Computed values

With PBEsol on r²SCAN+rVV10 geometries, we obtain for a substrate-free HfO2 film 4 cation layers thick, cut parallel to the (100) plane of the tetragonal P42/nmc crystal (bare slab, Miller indices for a 3.6 × 3.6 × 5.2 Å cell) (remark: not checked against measurements; the film left that phase as it relaxed, and what it became depends on the search) an excess energy per surface area (mean of both faces, relative to the crystal) of 1.153 J/m², an energy relative to the bulk monoclinic (P21/c) phase of 796.6 meV per cation and a magnitude of the difference between its faces' vacuum levels of 0.00 eV.

Calculations on a substrate-free ZrO2 film 2 cation layers thick, cut parallel to the (101) plane of the tetragonal P42/nmc crystal (lattice allowed to relax in the film plane, areas evaluated as cut, nothing adsorbed, axes of the 3.6 × 3.6 × 5.2 Å cell) with PBEsol on r²SCAN+rVV10 geometries (remark: not checked against measurements; the film left that phase as it relaxed, and what it became depends on the search) yield an excess energy per surface area (mean of both faces, relative to the crystal) of 0.781 J/m², an energy relative to the bulk monoclinic (P21/c) phase of 633.0 meV per cation and a magnitude of the difference between its faces' vacuum levels of 0.00 eV.